{"formula": "2H-NbTe₂", "sg": "P6₃/mmc", "case": "neutral Te self-interstitial (Teᵢ), Te-rich limit, 24-atom supercell", "xc": "vdW-DF-cx", "remark": "doubtful: it includes the strain energy of another functional's geometry", "formation energy E_f [eV]": 1.7}
{"formula": "In₂PdPtBa", "sg": "P4/nmm", "case": "neutral Ba self-interstitial (Baᵢ), vs. pure elements, 30 atoms/cell", "xc": "SOGGA", "remark": "doubtful: it includes the strain energy of another functional's geometry", "formation energy E_f [eV]": 1.2}
{"formula": "SnCrO₂", "sg": "P6₃/mmc", "case": "neutral Sn vacancy (VSn), vs. pure elements, 32 atoms/cell", "xc": "r2SCAN+rVV10", "remark": "doubtful: it includes the strain energy of another functional's geometry", "formation energy E_f [eV]": 0.7}
{"formula": "Al₇P₃As₄", "sg": "R3m", "case": "neutral As vacancy (VAs) (site 4 of 4), vs. pure elements, 42 atoms/cell", "xc": "DFT (r2SCAN)", "formation energy E_f [eV]": 4.4}
{"formula": "ordered Sn₀.₄Ge₀.₃Si₀.₃", "sg": "Cm", "case": "neutral Sn vacancy (VSn) (next to 4 Ge), vs. pure elements, 30 atoms/cell", "xc": "AM05", "remark": "doubtful: it includes the strain energy of another functional's geometry", "formation energy E_f [eV]": 0.0}
{"formula": "Al₂La₆O", "sg": "Fm3̄m", "case": "neutral La vacancy (VLa), vs. pure elements, 36 atoms/cell", "xc": "hybrid DFT (HSE06)", "remark": "doubtful: it includes the strain energy of another functional's geometry", "formation energy E_f [eV]": 1.2}
{"formula": "ordered InP₀.₆Sb₀.₄", "sg": "C2", "case": "neutral P vacancy (VP) (site 2 of 2), vs. pure elements, 40 atoms/cell", "xc": "r2SCAN+SOC", "remark": "doubtful: it includes the strain energy of another functional's geometry", "formation energy E_f [eV]": 2.2}
{"formula": "LaIrAuAl5", "sg": "Imm2", "case": "neutral Au vacancy, 32-atom cell, from the pure elements", "xc": "DFT-PBEsol", "formation energy E_f [eV]": 2.1}
{"formula": "Pt₃Hf₅", "sg": "I4/mcm", "case": "neutral Pt vacancy (VPt) (8-fold site), Hf-rich limit, 32-atom supercell", "xc": "DFT (r2SCAN)", "formation energy E_f [eV]": 2.4}
{"formula": "Zn₄Sc₂MgCa", "sg": "R3̄m", "case": "neutral Sc on the Zn site (ScZn) (next to 3 Ca, 1 Mg, 4 Sc and 6 Zn), vs. pure elements, 32 atoms/cell", "xc": "MS-PBEl", "remark": "doubtful: it includes the strain energy of another functional's geometry", "formation energy E_f [eV]": 1.7}
{"formula": "MgLiBN₂", "sg": "I4̄m2", "case": "neutral Mg self-interstitial (Mgᵢ), vs. pure elements, 45 atoms/cell", "xc": "hybrid DFT (HSE06)", "remark": "doubtful: it includes the strain energy of another functional's geometry", "formation energy E_f [eV]": 2.9}
{"formula": "Au₂RhY", "sg": "P4/mmm", "case": "neutral Y vacancy (VY), vs. pure elements, 32 atoms/cell", "xc": "hybrid DFT (HSE06)", "remark": "doubtful: it includes the strain energy of another functional's geometry", "formation energy E_f [eV]": 4.2}
{"formula": "ordered Ge₀.₆Si₀.₄", "sg": "I4̄m2", "case": "neutral Si vacancy (VSi) (site 1 of 2), Ge-rich limit, 30-atom supercell", "xc": "hybrid DFT (HSE06)", "remark": "doubtful: it includes the strain energy of another functional's geometry", "formation energy E_f [eV]": 3.4}
{"formula": "AlZnLa", "sg": "Imm2", "case": "neutral La vacancy (VLa) (site 2 of 2), vs. pure elements, 24 atoms/cell", "xc": "hybrid DFT (HSE06)", "remark": "doubtful: it includes the strain energy of another functional's geometry", "formation energy E_f [eV]": 3.0}
{"formula": "Ca6Au5Cu", "sg": "Cmmm", "case": "neutral Cu interstitial, 36-atom cell, from the pure elements", "xc": "r2SCAN+SOC", "remark": "doubtful: it includes the strain energy of another functional's geometry", "formation energy E_f [eV]": 1.0}
{"formula": "BaAg2F8", "sg": "I422", "case": "neutral Ag vacancy, 33-atom cell, from the pure elements", "xc": "vdW-DF2", "remark": "doubtful: it includes the strain energy of another functional's geometry", "formation energy E_f [eV]": 6.2}
{"formula": "SnAg₂Te₃", "sg": "Cc", "case": "neutral Sn vacancy (VSn), vs. pure elements, 36 atoms/cell", "xc": "DFT-PBEsol", "formation energy E_f [eV]": 1.9}
{"formula": "Rh₂PtS₄", "sg": "I4₁/amd", "case": "neutral Xe interstitial defect (Xeᵢ), vs. pure elements, 28 atoms/cell", "xc": "OFR2", "remark": "doubtful: it includes the strain energy of another functional's geometry", "formation energy E_f [eV]": 6.9}
{"formula": "Bi₅S₇", "sg": "C2/m", "case": "neutral S vacancy (VS) (site 2 of 4), S-rich limit, 36-atom supercell", "xc": "DFT-PBEsol", "formation energy E_f [eV]": 0.9}
{"formula": "SnInNi₃Se₂", "sg": "R3̄m", "case": "neutral Se self-interstitial (Seᵢ), vs. pure elements, 28 atoms/cell", "xc": "hybrid DFT (HSE06)", "remark": "doubtful: it includes the strain energy of another functional's geometry", "formation energy E_f [eV]": 3.0}
{"formula": "Fr₂SiCl₆", "sg": "Fm3̄m", "case": "neutral Cl vacancy (VCl), vs. pure elements, 36 atoms/cell", "xc": "DFT (r2SCAN)", "formation energy E_f [eV]": 2.9}
{"formula": "AgBrCl", "case": "neutral Cl vacancy (VCl) in a sheet, vs. pure elements, 36 atoms/cell", "xc": "r2SCAN+D3(BJ)-ATM", "remark": "doubtful: it includes the strain energy of another functional's geometry", "formation energy E_f [eV]": 1.0}
{"formula": "GaPt₆Ta", "sg": "P4/mmm", "case": "neutral Pt vacancy (VPt) (next to 4 Ga and 8 Pt), vs. pure elements, 32 atoms/cell", "xc": "PET-OMat-S (machine-learned potential)", "formation energy E_f [eV]": 1.2}
{"formula": "Hf₆C₅O", "sg": "C2/m", "case": "neutral C vacancy (VC) (site 2 of 3), vs. pure elements, 36 atoms/cell", "xc": "DFT-PBEsol", "formation energy E_f [eV]": 1.8}
{"formula": "Hg₂Cd₂SSe₃", "sg": "R3m", "case": "neutral Se vacancy (VSe) (next to 1 Cd and 3 Hg), vs. pure elements, 32 atoms/cell", "xc": "hybrid DFT (HSE06)", "remark": "doubtful: it includes the strain energy of another functional's geometry", "formation energy E_f [eV]": 2.5}
{"formula": "La4PdAg3", "sg": "Pmm2", "case": "neutral La interstitial, 32-atom cell, from the pure elements", "xc": "hybrid DFT (HSE06)", "remark": "doubtful: it includes the strain energy of another functional's geometry", "formation energy E_f [eV]": 1.8}
{"formula": "ZnRh₃La₂", "sg": "R3̄m", "case": "neutral Rh vacancy (VRh), vs. pure elements, 24 atoms/cell", "xc": "r2SCAN+SOC", "formation energy E_f [eV]": 1.8}
{"formula": "Sn₂PbTe₃", "sg": "Immm", "case": "neutral Pb on the Sn site (PbSn), vs. pure elements, 30 atoms/cell", "xc": "rMS-RPBEl", "remark": "doubtful: it includes the strain energy of another functional's geometry", "formation energy E_f [eV]": -0.3}
{"formula": "Ga₆PSb₅", "sg": "P3m1", "case": "neutral Sb vacancy (VSb) (site 2 of 5), vs. pure elements, 36 atoms/cell", "xc": "DFT-PBEsol", "formation energy E_f [eV]": 2.4}
{"formula": "Ga₆As₅Sb", "sg": "Pmm2", "case": "neutral Sb on the As site (SbAs) (site 2 of 3), vs. pure elements, 24 atoms/cell", "xc": "DFT-PBEsol", "formation energy E_f [eV]": 0.6}
{"formula": "Zr5N5O2", "sg": "C2/m", "case": "neutral O vacancy, 36-atom cell, from the pure elements", "xc": "DFT (r2SCAN)", "formation energy E_f [eV]": 6.4}
{"formula": "Bi5Sb7", "sg": "Cm", "case": "neutral Sb vacancy (site 1 of 5), 36-atom cell, Bi-rich", "xc": "DFT (LDA)", "remark": "doubtful", "formation energy E_f [eV]": 1.6}